{"formula": "amorphous HfO2 with 6.7 OH per nm²", "case": "reaction [C8H17S]* + HfCp(NMe2)3 → NMe2* + [C8H17S]Hf(C5H5)(NMe2)2 (HfCp(NMe2)3 = (cyclopentadienyl)tris(dimethylamido)hafnium) at a full inhibitor layer of 1-octanethiol (bound by OctSH + OH* → C8H17S* + H2O; 4.2 per nm²), less one molecule per cell,, 1.19 nm² cell", "xc": "ωB97M-V//r2SCAN+rVV10", "remark": "not checked against measurements; one patch of a glass that a learned potential made", "reaction energy (from the separated reactants to the adsorbed products) [eV]": -0.63}
{"formula": "bare W(110) slab", "case": "reaction [C5H14NSi]* + Y(MeCp)3 → MeCp* + [C5H14NSi]Y(MeCp)2* (Y(MeCp)3 = tris(methylcyclopentadienyl)yttrium) at a full inhibitor layer of (dimethylamino)trimethylsilane (bound by SiMe3(NMe2) → SiC5H14N* + ½ H2; 2.0 per nm²), 1.48 nm² surface unit cell", "xc": "r2SCAN+rVV10", "remark": "not checked against measurements", "reaction energy (from the separated reactants to the adsorbed products) [eV]": 0.41}
{"formula": "bare Cu(111) slab", "case": "reaction C2H5S* → C2H4 + SH* at a full inhibitor layer of diethyl disulfide (bound by Et2S2 → 2 C2H5S*; 2.7 per nm²), 1.48 nm² surface unit cell", "xc": "rev-vdW-DF2//r2SCAN+rVV10", "remark": "r2SCAN+rVV10 missed its lab check on layers' densities and losses", "reaction energy (to the separated products) [eV]": 1.18}
{"formula": "native Mo oxide modelled as amorphous MoO3 at an OH density of 4.1 nm⁻², after the reaction O-H* + MoF6 → O-MoF5* + HF", "case": "reaction MoF5* + H2 → MoHF4* + HF, 1.46 nm² surface unit cell", "xc": "rev-vdW-DF2//r2SCAN+rVV10", "remark": "not checked against measurements; from a constrained structure, not a true saddle; one patch of a glass that a learned potential made; the precursor's own reaction is doubtful", "activation barrier (from the adsorbed state) [eV]": 1.57, "transition-state energy (relative to the separated reactants) [eV]": 1.49}
{"formula": "clean TiN(100) surface", "case": "reaction MoO2Cl2 → MoO2Cl2* (between the inhibitors) at a full inhibitor layer of isopropanol (bound by iPrOH → C3H7O* + ½ H2; 5.0 per nm²), less one molecule per cell,, 1.78 nm² surface unit cell", "xc": "rev-vdW-DF2//r2SCAN+rVV10", "remark": "not checked against measurements; a lower path may exist; the top may be a constrained point on the way into the layer", "transition-state energy (relative to the separated reactants) [eV]": -0.75, "activation barrier (from the adsorbed state) [eV]": 0.47}
{"formula": "amorphous WO3, OH coverage 4.1 nm⁻² (native WOx model)", "case": "reaction O-H* + Ru(EtCp)(dmpd) → O-Ru(EtCp)* + Hdmpd (Ru(EtCp)(dmpd) = (2,4-dimethylpentadienyl)(ethylcyclopentadienyl)ruthenium), 1.46 nm² slab cell, gas phase at 10 Pa", "xc": "transition-state theory on rev-vdW-DF2//r2SCAN+rVV10", "remark": "not checked against measurements; one patch of a glass that a learned potential made", "Arrhenius activation energy of desorption of the gaseous product (250 °C) [eV]": 1.13, "log10 of the rate constant of desorption of the gaseous product in s⁻¹ (250 °C)": 9.4}
{"formula": "amorphous SiO2 with 4.1 OH/nm²", "case": "reaction [C4H12NSi]* + RuCpEt(CO)2 → [C4H12NSi]Ru(C5H5)Et(CO)* + CO (RuCpEt(CO)2 = dicarbonyl(cyclopentadienyl)(ethyl)ruthenium) at a full inhibitor layer of bis(dimethylamino)dimethylsilane (bound by SiMe2(NMe2)2 + H* → SiC4H12N* + C2H7N; 2.1 per nm²), 1.45 nm² slab cell, gas phase at 10 Pa", "xc": "transition-state theory on optB88-vdW//r2SCAN+rVV10", "remark": "not checked against measurements; from a constrained structure, not a true saddle; one patch of a glass that a learned potential made; the slab has a lower form; with estimated vibrations", "log10 of the rate constant of the reaction from the adsorbed state in s⁻¹ (250 °C)": -11.6}
{"formula": "bare Ru(0001) slab", "case": "reaction [C5H14NSi]* + NiCp2 → C5H5* + [C5H14NSi]Ni(C5H5)* (NiCp2 = bis(cyclopentadienyl)nickel) at a full inhibitor layer of (dimethylamino)trimethylsilane (bound by SiMe3(NMe2) → SiC5H14N* + ½ H2; 1.9 per nm²), 1.57 nm² slab cell, gas phase at 10 Pa", "xc": "transition-state theory on r2SCAN+rVV10", "remark": "not checked against measurements; from a constrained structure, not a true saddle; the final products' energy is unknown; with estimated vibrations", "log10 of the net rate per site in s⁻¹, ignoring competing reactions (150 °C)": -33.6, "log10 of the net rate per site in s⁻¹, ignoring competing reactions (250 °C)": -27.7, "log10 of the net rate per site in s⁻¹, ignoring competing reactions (350 °C)": -23.6}